Computed values

Tl-doped Al (dilute limit, +1.5 GPa, 480 °C) | Our DFT code (LDA) (remark: positive pressure is hydrostatic tension) | migration barrier for solute–vacancy exchange: 0.0877 eV | relaxation volume V_rel of the solute atom: 12.3 Å³ | attempt frequency: 1.37 THz | log₁₀ D_solute (cm²/s): -7.249
SnS doped to 10^19.43 atoms/cm³ with sodium and to 10^19.4 atoms/cm³ with lead (grown at 200 °C, anion share 1) | VASP (PBEsol with hybrid band edges) (remark: in holes, at the solubility limit) | log10 of the maximum achievable doping in cm⁻³: 19.28
TbZrNi2Sb2 (space group P-4m2) | r2SCAN | E_form: -0.85 eV per atom
InNi4Pr (space group F-43m), H(i) center | r2SCAN (remark: 4f moments left out) | single-atom hydrogen binding energy in the host: 0.41 eV | relaxation volume of one H interstitial: 4.3 Å³ | change in total cell magnetisation on addition of one hydrogen atom: 0.00 μB